{"compound": "bare TiN(100)", "system": "band of the rock of CH3 bonded to Si (the highest in wavenumber of 3 such; 3 modes per cell) at the reacting site after the step SiMe3Cl → SiMe3* + Cl*, in-plane cell area of 1.2 nm²", "method": "r²SCAN+rVV10", "remark": "such values missed their lab check in r2SCAN+rVV10; the product may have lower forms", "harmonic vibrational frequency of the band's lowest mode [cm-1]": 828, "maximum harmonic wavenumber among the band's modes [cm-1]": 846}
{"compound": "Lu2Ni2Al", "space_group": "Immm", "method": "r2SCAN meta-GGA", "remark": "not checked against measurements", "Fermi surface area (both spin channels included) [Å⁻²]": 22.6, "mean Fermi velocity vF [×10⁵ m/s]": 5.23, "g(EF), electronic density of states per atom at the Fermi level [states/(eV atom)]": 0.516}